Simulation summary

## Ge1 Pd2 [P6_3/mmc], at 15 GPa
PBE results
density of states within about 0.2 eV of the Fermi level: 0.444 states/eV per atom

## C1 Mo1 V1 [P3m1]
PET-OMat-S (machine-learned potential) results
volume: 12 Å³ per atom

## Al7 As4 Ga1 Sb4 [Cm], +3% biaxial strain in the (100) plane
optB88-vdW results
electron effective mass: 0.09 electron masses

## ordered GaTe0.5Se0.5 [P-6m2], at 1 GPa
PBE+D3(BJ) results
change in volume: -3.199 %

## ordered W0.375Mo0.625N [Cm], +1% biaxial strain in the (001) plane
PBE results
density of states within about 0.4 eV of the Fermi level: 0.382 states/eV per atom

## HfC [P63/mmc]
rev-vdW-DF2 results
theoretical band gap: 0.0 eV

## Al4 As1 P1 Sb2 [P1]
PET-OMat-S (machine-learned potential) results
formation energy: -0.3 eV per atom

## MnMoN2 [P-6m2], at 12 GPa
PBEsol results
theoretical band gap: 0.0 eV

## Ti2SiGeO8 [Imm2], -3% biaxial strain in the (001) plane, other dimensions held
PBEsol results
theoretical smallest direct gap: 1.529 eV

## CdZn4S3Se2 [R3m]
r2SCAN results
hole mass (harmonic mean over directions): 0.416 m_e

## TiTaC [R3m]
r2SCAN results
volume: 14 Å³ per atom

## Ta1 Ti1 [Cmmm], +2% biaxial strain in the (001) plane
PBEsol results
lowest optical phonon at the zone centre (negative if imaginary): -68.55 cm⁻¹

## NbMo2CN2 [P3m1]
SevenNet-0 (machine-learned potential) results
bulk modulus: 306 GPa

## In1 Sb1 Te3 [P-1]
PBE+D3(BJ) results
lattice constant a: 4.260 Å
lattice constant b: 7.374 Å
lattice constant c: 10.09 Å
density: 6.693 g/cm³
mean distance to the nearest neighbour: 2.981 Å

## Ta2WC3 [C2/m]
r²SCAN+SOC results
remark: doubtful: it includes the strain energy of another functional's geometry
formation energy: -0.4 eV per atom

## Bi1 Ga1 In2 S6 [R3]
SevenNet-0 (machine-learned potential) results
remark: without LO-TO splitting
highest zone-center phonon: 294 cm⁻¹

## O9 Ru2 Sr3 V1 [P6_3/mmc]
PBE+U results
largest spin moment on one atom: 0.970 μB

## Ba1 Nb2 O6 Sr1 [P4/mmm]
PBE results
volume: 14 Å³ per atom

## Ga2 In1 N3 [Cm], +1% biaxial strain in the (100) plane
PET-OMAD-S+D3(BJ) (machine-learned potential) results
volume: 13 Å³ per atom

## ordered Zr0.25Hf0.75O2 [C2/m]
PBE results
density: 7.260 g/cm³
mean distance to the nearest neighbour: 2.075 Å
lattice constant a: 8.049 Å
lattice constant b: 8.049 Å
lattice constant c: 11.39 Å
β of the conventional cell: 110.7 °

## O2 Pb1 Se1 Sn1 [I4mm], at 9 GPa
PBEsol results
lattice constant a: 3.639 Å
lattice constant c: 11.90 Å
density: 9.205 g/cm³
mean distance to the nearest neighbour: 2.335 Å
shortest distance from Sn to its first shell of neighbours: 2.112 Å
longest distance from Sn to its first shell of neighbours: 2.112 Å

## TaIr2Ag [Fm-3m]
RPBE results
mean Fermi velocity: 4.152 10⁵ m/s

## Hg1 Mn1 S2 [Cm]
RPBE results
remark: doubtful
hole mass (harmonic mean over directions): 1.300 m_e

## La1 Sb2 Y1 [P4/mmm]
vdW-DF-cx results
density of states within about 0.2 eV of the Fermi level: 0.124 states/eV per atom